Simulation summary

2H-WS2 (P63/mmc) with P on 6.25% of the S sites (2.3×10²¹ cm⁻³), bulk layered crystal, periodic array of neutral dopants, at the undoped r2SCAN+rVV10 lattice; r²SCAN+rVV10 (remark: not checked against measurements); average relative lattice constant change expected on relaxing the supercell -0.275 %; (c − c₀)/c₀ expected on cell optimisation -1.645 %; strain normal to the c axis if the cell were allowed to relax 0.410 %; relative change in lattice parameter per unit dopant concentration -1.20 Å^3; calculated shift in band-gap energy when only the dopants' lattice strain is included -0.091 eV